| Crystal | System | Theory | Remark | Result |
|---|---|---|---|---|
| transition state for conversion of IrF6 and CH3SH into Ir(CH3S)F5 and HF by homogeneous vapor-phase protonolysis | doublet path | ωB97X-D3(BJ) | - | breaking Ir–F bond length 2.09 Å; Mayer bond order of the scissile iridium–fluorine bond 0.48; breaking H–S bond length 1.52 Å; Mayer bond order of the scissile hydrogen–sulfur bond 0.62; r(Ir–S) for the bond being formed 2.38 Å; Mayer bond order of the developing iridium–sulfur bond 0.85 |
| otherwise clean InP(111)A-2×2 | reaction Cl* + H* → HCl(g) (recombinative desorption) at two bonded surface atoms (In-Cl and P-H), 1.80 nm² cell | transition-state theory on rev-vdW-DF2//r2SCAN+rVV10 | r2SCAN+rVV10 missed its lab check on barriers; the products lie above the transition state | log10(k/s⁻¹) at 400 °C 5.6; log10(k/s⁻¹) at 550 °C 7.0; log10(k/s⁻¹) at 700 °C 7.9 |